Q: What does r2SCAN+rVV10//rev-vdW-DF2 give for the reaction CHCCHCCCH* → CHCCCHCC* + H* on Ru(10-11) (remark: the same calculation in rev-vdW-DF2 missed its lab check)?
A: The activation energy from the adsorbed reactant is 0.74 eV.

Task: estimate the harmonic transition-state theory on RPBE//rev-vdW-DF2 result for Si3H8* → SiH3SiH2* + SiH3* on Co/Si-terminated CoSi(100) (remark: it probably has a faster way to split).
Answer: log₁₀(k_−1/s⁻¹), reverse step, per site with θ = 1 for each reacting adsorbate, T = 300 °C 7.1 and log10 of the reaction probability per gas-surface collision at 300 °C 0.0

Task: estimate the DFT (r2SCAN) result for a substitutional Cl impurity at the C site paired with interstitial H in 4H-silicon carbide (P6_3mc, No. 186) (4H polytype, charge +1, C1 symmetry, local vibrational mode: the highest of 3, mainly a stretch of Si-H).
Answer: fractional contribution of the defect's hydrogen atom to the kinetic energy of the mode 0.98 and angle between the c axis and the displacement of the defect H atom 69 deg

Q: What does LAK + Boltzmann transport with a constant relaxation time give for Mg2Ir5SiB2 (P4/mbm, No. 127) (r2SCAN-relaxed structure) (remark: the same calculation in r2SCAN missed its lab check on Hall coefficients for a constant mean free path; the mean Hall coefficient's sign depends on the scattering that is assumed; so anisotropic that a polycrystal's value can lie far from the mean)?
A: The ordinary Hall coefficient for B ∥ a and ωcτ ≪ 1 at 295 K (RH < 0 for electrons) is 3.18 ×10⁻¹⁰ m³/C, the 295 K low-field ordinary Hall coefficient (B along c, electrons negative, holes positive) is 3.67 ×10⁻¹⁰ m³/C and the direction-averaged ordinary low-field Hall coefficient RH at 295 K (negative for electrons) is 3.34 ×10⁻¹⁰ m³/C.

Q: What does ωB97M-V//ωB97X-D3(BJ) give for the gas-phase dissociative electron attachment e⁻ + CuClBr → CuCl⁻ + Br (remark: not checked against measurements; the double hybrid and the other functionals disagree)?
A: The thermochemical onset at 0 K is 0.71 eV.

Q: What does DFT (r2SCAN) give for an O atom (bonded to 2 In and 2 Zn; 2.98 Å from the defect) at an O vacancy holding two H (charge +2; as one H on metal and a hydroxyl; the missing O was bonded to 2 In, 1 Ga and 1 Zn; nearest metals Ga at 1.9 Å, In at 2.2 Å, In at 2.6 Å, Zn at 2.6 Å and Zn at 3.5 Å) in amorphous InGaZnO4 of low density (4.75 g/cm³) (remark: not checked against measurements; a learned potential made the glass; without the cell's charged background, about 0.2 eV higher per unit of positive charge; with the core hole its sign may differ)?
A: The initial-state O 1s core-level binding energy shift relative to the O average in the defect-free film is 0.58 eV and the ΔEB(O 1s, initial state) with respect to the same site in the defect-free cell is 0.45 eV.

Q: What does rev-vdW-DF2 give for C at a subsurface interstitial site of Pd(111) (1.7 C atoms/nm², lowest-energy site 2.15–4.3 Å below the surface)?
A: The C height above the topmost atoms of the clean surface is -3.32 angstrom, the shortest C–Pd distance is 2.01 angstrom and the net charge on carbon (Bader partitioning) is -0.28 e.

Q: What does ωB97M-V/SMD//B3LYP-D4 give for neutral Si–N hydrolysis of Si(NH2)2F-NH2 (Si3N4 cluster model) in water (3 additional explicit water molecules, pure water, associative mechanism) (remark: this method missed its lab check)?
A: The relative Gibbs energy of the post-reaction complex (25 °C, separated reactants as zero) is -68.9 kJ mol⁻¹.

Q: What does TASK on r2SCAN+rVV10 geometries give for an orthorhombic (Pca2_1) Hf0.5Zr0.5O2(001) ferroelectric capacitor with Mo(110) electrodes at zero bias (8 cation planes thick, ordered alloy, bcc Mo strained to fit the film, abrupt single-domain model, polarization counted from cubic fluorite, with 1 O removed for each outermost cation at its top interface, at the top electrode) (remark: the same calculation in r2SCAN+rVV10 missed its lab check; includes any change in the interface's bonding)?
A: The change in electron Schottky barrier height on polarization reversal (P away from minus toward the electrode) is 1.14 eV.

Task: estimate the HSE06 on r2SCAN+rVV10 geometries result for P21/c HfO2 with 9.38% of the cations replaced by Ca, charge-balanced by O vacancies at 4.69% site concentration (zero stress, one Hf29Ca3O61 special quasirandom structure (SQS)) (remark: not checked against measurements; the polar phase is strongly distorted; a more distorted form of the stress-free polar phase is lower).
Answer: offset of the highest occupied level from that of the polar Pca2_1 phase, aligned at the anions 0.03 eV and conduction band edge relative to that of the polar Pca21 phase, with levels aligned at the anions -0.47 eV

Q: What does ωB97M-V//ωB97X-D3(BJ) give for the gas-phase dissociative ionization e⁻ + Sb(vinyl)Cl2 → Sb(vinyl)Cl⁺ + Cl + 2 e⁻ (remark: not checked against measurements)?
A: The thermochemical onset at 0 K is 11.13 eV.

Task: estimate the DD-r2SCAN result for a vacancy of N in beta-Si3N4 (P63/m) (on the N site with 3 Si neighbours at a mean 1.74 Å, net spin 1 μB at charge -2 and 0 μB at charge -3).
Answer: (2-/3-) charge transition level above the VBM 6.13 eV and (2-/3-) charge transition level below the CBM 0.83 eV